Simulation summary

| Compound | Symmetry | System | Method | net spin moment [Bohr magnetons per atom] |
|---|---|---|---|---|
| NiFe | C2/m | (100) surface, 8.3 Å film | DFT (PBE) | 1.69 |